Compound  Space group  Theory  Result
monoclinic C8H18S2Te  C2/c, monoclinic  r²SCAN+rVV10 shifted to the HSE06 gap  refractive index at 589 nm (nearly perpendicular to the bc plane) 1.76; refractive index at 589 nm (along b) 1.89; refractive index at 589 nm (at 6° from c) 2.06
C13H18N2O4  Cc  r²SCAN+rVV10 shifted to the HSE06 gap  refractive index at 589 nm (at 30° from a) 1.51; refractive index at 589 nm (along b) 1.88; refractive index at 589 nm (at 23° from c) 1.89
monoclinic ThS3  P21/m, monoclinic  r²SCAN+rVV10 shifted to the HSE06 gap  refractive index at 589 nm (perpendicular to the ab plane) 2.42; refractive index at 589 nm (along b) 2.56; refractive index at 589 nm (along a) 2.67
orthorhombic SeOF2  Pca21, orthorhombic  r²SCAN+rVV10 shifted to the HSE06 gap  refractive index at 589 nm (along a) 1.73; refractive index at 589 nm (along b) 1.71; refractive index at 589 nm (along c) 1.70